a-InGaZnO (In:Ga:Zn = 4:2:3), Ga atom (bonded to 4 O at 1.80 to 1.89 Å) (the higher in coupling of 2 such), pristine, quenched model 2 by r²SCAN (remark: such values missed their lab check; a learned potential made the glass) => quadrupole coupling C_Q of ⁷¹Ga 16.8 MHz, field-gradient asymmetry η 0.83
a-InGaZnO (In:Ga:Zn = 4:1:1), O atom (bonded to 3 In at 2.09 to 2.16 Å), pristine, quenched model 1 by LAK on r2SCAN geometries (remark: such values missed their lab check; a learned potential made the glass) => quadrupole coupling C_Q of ¹⁷O 2.47 MHz
the reaction CH3N(C)CH2* → CH3N(C)CH* + H* on Rh(111) by r2SCAN+rVV10//rev-vdW-DF2 (remark: the same calculation in rev-vdW-DF2 missed its lab check; the slab's lower magnetic state isn't used) => activation barrier from the adsorbed reactant 0.82 eV
initially clean monoclinic HfO2(-111) with 3.1 HCl per nm² adsorbed, surface unit cell of 1.31 nm² by r2SCAN+rVV10 (remark: a rebuilt layer, which a real surface needn't reach; from a provisional projection) => mean H-O ICOHP (added H bonded to 1 O) -9.08 eV, mean H-O bond order ICOBI (added H bonded to 1 O) 0.74
4H-SiC (P63mc), interstitial Ti, in its lowest form at each charge by HSE (remark: not checked against measurements) => change in formation energy at a hydrostatic volume change of -1.5% (charge +2, Fermi level at the valence band top) 268 meV, change in formation energy at a hydrostatic volume change of +1.5% (charge +2, Fermi level at the valence band top) -259 meV, change in formation energy at -2% biaxial strain in the (001) plane (charge +2, Fermi level at the valence band top) 929 meV, change in formation energy at +2% biaxial strain in the (001) plane (charge +2, Fermi level at the valence band top) -526 meV, change in formation energy at -1% strain under uniaxial stress along [100] in the most favourable orientation (charge +2, Fermi level at the valence band top) 282 meV, change in formation energy at +1% strain under uniaxial stress along [100] in the most favourable orientation (charge +2, Fermi level at the valence band top) -73 meV
gaseous Pt(cod), name: (1,5-cyclooctadiene)platinum by ωB97M-V//ωB97X-D3(BJ) => change in the cation's energy on relaxing from the neutral's geometry -1.75 eV, change in the anion's energy on relaxing from the neutral's geometry -0.01 eV
pristine W(110), reaction [C2H5O]* + HfCl4 → Cl* + [C2H5O]HfCl3 at a full inhibitor layer of ethanol (bound by EtOH → C2H5O* + ½ H2; 6.7 per nm²), in-plane cell area 1.48 nm², pressure of the gas 10 Pa by transition-state theory on optB88-vdW//r2SCAN+rVV10 (remark: not checked against measurements; a higher saddle may lie on the way; a lower path may exist; an unconfirmed saddle; the separated products may be too high; with estimated vibrations) => log10 of the net rate per site in s⁻¹, ignoring competing reactions (150 °C) -17.6, log10 of the net rate per site in s⁻¹, ignoring competing reactions (250 °C) -14.4, log10 of the net rate per site in s⁻¹, ignoring competing reactions (350 °C) -12.2
gas-phase dissociation Rh(MeCp)(CO)⁻ → Rh(CO) + MeCp⁻ by ωB97M-V//ωB97X-D3(BJ) (remark: not checked against measurements) => dissociation energy at 0 K 2.59 eV
F/α-Al2O3(0001) (single adatom, clean surface) by GGA-PBEsol (remark: the same calculation in r2SCAN+rVV10 missed its lab check on barriers) => hopping diffusion barrier in the easiest direction 2.514 eV
amorphous In-Ga-Zn oxide (In:Ga:Zn = 10:1:1), In atom (bonded to 5 O; 3.51 Å from the defect) at an O vacancy holding one H (charge -1; as H on metal; the missing O was bonded to 3 In; nearest metals Ga at 1.6 Å, In at 2.1 Å, In at 2.1 Å, In at 2.2 Å and In at 3.9 Å) by HSE06 on r2SCAN geometries (remark: such values missed their lab check, which had only other elements; a learned potential made the glass; it may ionize in a larger cell; metals trap two of the electrons, and in HSE06 such forms are almost never as stable as charge +1) => quadrupole coupling C_Q of ¹¹⁵In 196 MHz
short-circuited SrIrO3/PbTiO3/SrIrO3 (001) capacitor with a tetragonal P4mm film and IrO2-terminated electrodes, film: 17 cation layers, termination: PbO, electrodes: SrIrO3 (cubic perovskite) strained to the film, model: abrupt single-domain by r2SCAN+rVV10 (remark: not checked against measurements; a band edge is near the Fermi level in r2SCAN+rVV10, so carriers may spill into the film) => out-of-plane polarization in the film's middle as a share of the bulk's 82 %
beta-Si3N4 (P63/m), Ge on N's site, charge +1, on the N site with 3 Si at 1.73 Å, atom: Ge with 1 N at 2.16 Å and 3 Si at 2.19 Å, part of the defect by r2SCAN ΔSCF (remark: such values missed their lab check) => core-level Ge 2p binding-energy shift (relative to Ge on Si's site at charge 0) -1.66 eV, initial-state part of the Ge 2p shift (relative to Ge on Si's site at charge 0) -0.96 eV, final-state (screening) part of the Ge 2p shift (relative to Ge on Si's site at charge 0) -0.70 eV
Ga1 In1 O4 Zn1 (No. 10), V_{Ga}-W_{In} complex, Ga and Zn ordered in rows, charge +1, spin 1/2, on the In site with 6 O at a mean 2.19 Å, about C1 symmetry, nucleus: Zn with 4 O at 1.94 to 2.00 Å, 1.97 Å from the atom with the most spin by HSE (remark: not fully relaxed) => quadrupole coupling eQVzz/h of ⁶⁷Zn -10.9 MHz, field-gradient asymmetry η 0.85, net spin on the atom (in its Voronoi cell) 0.009 electrons, net s spin on the atom (in its PAW sphere) -0.004 electrons, net p spin on the atom (in its PAW sphere) -0.006 electrons, net d spin on the atom (in its PAW sphere) 0.017 electrons
clean Si(100)-p(2×2) with buckled dimers, band of the Hf-N stretch of N bonded to two C and Hf (mixed with the rock of CH3 bonded to C; skeletal bend at N bonded to two C and Hf; 2 modes per cell) at the reacting site after the step Hf(NEtMe)4 → Hf(NEtMe)3* + NEtMe*, 1.2 nm² supercell by rev-vdW-DF2 (remark: not checked against measurements; the product may have lower forms) => infrared intensity (per cell, field normal to the surface) 4.7 km/mol
trivalent silicon defect bonded to three Si atoms near the interface of HfO2/SiO2 on Si(001), 0.6 Å into the Si from interface 4, the lower (001) face of Si against SiO2, total charge 0, reaction: Si• + NH3 → Si-NH2 + H by HSE (remark: one path at one site in one model; the bonds that change differ from those named; the released atom ends up bonded, not free; not checked against measurements) => energy of the initial state relative to the neutral dangling bond alone and NH3 in the gas 0.04 eV, energy of the transition state relative to the neutral dangling bond alone and NH3 in the gas 1.52 eV
Mo (Im-3m), free-standing 0.63 nm thick (100) film, 4 atomic layers, with 10.1 Cl atoms/nm² adsorbed in an ordered layer on the top face, 300 K, current along [001], by projection on atomic spheres by r²SCAN (remark: the adsorbed atoms are so close that they probably repel and overlap) => share of the ballistic conductance (on the adsorbed Cl) 1.8 %, share of the ballistic conductance (layer 1 from the top) 19.5 %, share of the ballistic conductance (layer 2 from the top) 17.8 %, share of the ballistic conductance (layer 3 from the top) 14.9 %, share of the ballistic conductance (layer 4 from the top) 45.9 %
gas-phase dissociative electron attachment e⁻ + ZnMeCl → ZnCl⁻ + CH3 by CCSD(T)//ωB97X-D3(BJ) (remark: not checked against measurements) => thermochemical threshold energy at 0 K 1.15 eV
acetic acid adsorbed on α-cristobalite SiO2(101) with 4.9 Si-CH3 per nm², coverage 0.61 per nm², intact by CCSD(T)-corrected RPA+rSE//r2SCAN+rVV10 (remark: not checked against measurements) => adsorption energy (negative if bound) -0.45 eV
Al1 Ni1 (No. 221), Br_{i} defect, in equilibrium with HBr and H2 at 1 bar each, compound phases excluded by r2SCAN+rVV10 on rescaled r2SCAN geometries (remark: not checked against measurements; the small cell strains the interstitial, raising its energy) => log10 of the solubility in Br atoms per host atom (100 °C) -116.4, log10 of the solubility in Br atoms per host atom (400 °C) -66.6, log10 of the solubility in Br atoms per host atom (800 °C) -43.5
CH2CC* on Ir(211) by r2SCAN+rVV10//rev-vdW-DF2 (remark: the same calculation in rev-vdW-DF2 missed its lab check) => formation energy (against CH4(g) and H2(g)) 2.52 eV
polar o-ZrO2 with 6.25% of the cations replaced by Ti, (111) epitaxial film, -3% biaxial strain, alloy modeled by one Zr30Ti2O64 SQS by r2SCAN+rVV10 => density 6.178 g/cm³, effective polar phonon frequency 317 cm-1
clean TiN(100), reaction Ru(dmbd)(CO)3 → Ru(CO)3* + dmbd* (Ru(dmbd)(CO)3 = tricarbonyl(2,3-dimethylbutadiene)ruthenium) at a full inhibitor layer of butanethiol (bound by BuSH → C4H9S* + ½ H2; 5.6 per nm²), 1.78 nm² surface unit cell by rev-vdW-DF2//r2SCAN+rVV10 (remark: not checked against measurements; from a constrained structure, not a true saddle; its electronic state is in doubt; the inhibitors move aside, over an unknown barrier; the reference layer relaxed to a lower form) => activation barrier (from the adsorbed state) 6.75 eV
SnO2 (P42/mnm) with Mo on 6.25% of the Sn sites (1.7×10²¹ cm⁻³), periodic array of neutral dopants, at the undoped r2SCAN lattice, no spin-orbit coupling by HSE06 on r2SCAN geometries (remark: not checked against measurements) => mean energy of the second-lowest minority-spin Mo d level in the conduction band (above the valence band edge) 5.66 eV, bottom of the second-lowest minority-spin Mo d level in the conduction band (above the valence band edge) 5.56 eV, top of the second-lowest minority-spin Mo d level in the conduction band (above the valence band edge) 5.84 eV, filling of the second-lowest minority-spin Mo d level in the conduction band 0.0 %, share on Mo of the second-lowest minority-spin Mo d level in the conduction band 61 %
the reaction CH3NC(CH2)NCH2* → CH3NCCH2* + CH2N* on Si-terminated MnP-type RhSi(011) (axes b < a < c) by rev-vdW-DF2 (remark: this method missed its lab check) => activation barrier from the adsorbed reactant 0.84 eV
reaction Mo(N(CH3)2)N* → Mo(N(CH3)2)* + N* on Mo/N-terminated β-Mo2N(001) by optB88-vdW//rev-vdW-DF2 (remark: the same calculation in rev-vdW-DF2 missed its lab check) => activation barrier from the adsorbed reactant 1.21 eV
3C-SiC (space group F-43m) with 0.926% of the C atoms replaced by P (4.5×10²⁰ cm⁻³), non-SOC calculation, ordered array of neutral impurities, host at its undoped r2SCAN lattice constants by TASK on r2SCAN geometries (remark: not checked against measurements) => dopant scattering potential for electrons (rms matrix element times cell volume, between states 1.44 Å⁻¹ apart and 0.00 eV from the band edge) 75 eV Å³
an O vacancy with added F near the interface of amorphous HfO2 on amorphous InGaZnO4, 1.0 Å into the amorphous InGaZnO4 from interface 1 by r²SCAN (remark: one site in one model; includes a wider rearrangement of the stack; a lower structure may be missing; not checked against measurements) => binding energy (positive if bound) relative to interstitial F 5.0 Å into the amorphous InGaZnO4 (Fermi level at the VBM of amorphous InGaZnO4) 1.20 eV, binding energy (positive if bound) relative to interstitial F 5.0 Å into the amorphous InGaZnO4 (Fermi level at mid-gap of amorphous InGaZnO4) 1.20 eV, binding energy (positive if bound) relative to interstitial F 5.0 Å into the amorphous InGaZnO4 (Fermi level at the CBM of amorphous InGaZnO4) 1.20 eV
layered hexagonal (held flat) ZnO with Sr on 33.3% of the cation sites, stress-free, one quasi-random Zn32Sr16O48 cell by r2SCAN+rVV10 (remark: not checked against measurements) => energy relative to the wurtzite phase 120.2 meV per formula unit
As1 Ga1, W_{i} defect, charge 0, atom: As with 4 Ga at 2.44 to 2.50 Å and 1 W at 2.85 Å, 2.9 Å from the defect by PBEsol ΔSCF on r2SCAN geometries (remark: such values missed their lab check; one k-point can split like atoms by about 0.3 eV) => core-level As 3d binding-energy shift (relative to the perfect crystal) -0.05 eV
unsupported 6-cation-layer (001) slab cleaved from ferroelectric o-Hf0.5Zr0.5O2 (Pca21), each surface takes up 1 HCl per 26 Å² cell, polar direction c, Hf and Zr ordered in alternate layers, face polarities refer to the film as cut by r2SCAN on r2SCAN+rVV10 geometries (remark: not checked against measurements; the film left that phase as it relaxed, and what it became depends on the search; rough, as the bare film leaves this phase) => energy change from the bare film (per HCl taken up, negative if favorable) -1.450 eV
heavily titanium-doped ZnO (P63mc, 2.78% of the zinc replaced, 1.2×10²¹ dopant atoms/cm³), non-SOC calculation, ordered array of neutral impurities, host at its undoped r2SCAN lattice constants by HSE06 on r2SCAN geometries (remark: not checked against measurements) => mean energy of the second-lowest minority-spin Ti d level in the conduction band (above the valence band edge) 5.28 eV, bottom of the second-lowest minority-spin Ti d level in the conduction band (above the valence band edge) 4.97 eV, top of the second-lowest minority-spin Ti d level in the conduction band (above the valence band edge) 5.48 eV, filling of the second-lowest minority-spin Ti d level in the conduction band 0.0 %, share on Ti of the second-lowest minority-spin Ti d level in the conduction band 54 %
polar orthorhombic (Pca21) HfO2 with Mg on 9.38% of the cation sites and compensating vacancies on 4.69% of the O sites, stress-free, one quasi-random Hf29Mg3O61 cell by r2SCAN+rVV10 => mean Bader charge of Mg 1.76 e, mean Bader charge of Hf 2.72 e, mean Bader charge of O -1.38 e